First-principles data

We ran r2SCAN on ScRhCuAl(110) (F4̄3m) (10.9 Å film) and found that its electron work function is 3.95 eV. We ran HSE06 on ScRh2NiB (P4/mmm) and found that its electronic density of states near the Fermi level (within about 0.4 eV) is 0.055 states/eV per atom. We ran PBEsol on a (111)-cut slab of TaH₂ (about 10 Å thick, with O for the outermost H) and found that its theoretical band gap E_g is 0.00 eV. We ran mBEEF on a neutral Si vacancy in ScCu2Si2 (I4/mmm) (25-atom cell, from the pure elements) (remark: doubtful: it includes the strain energy of another functional's geometry) and found that its ΔE_f is 1.77 eV.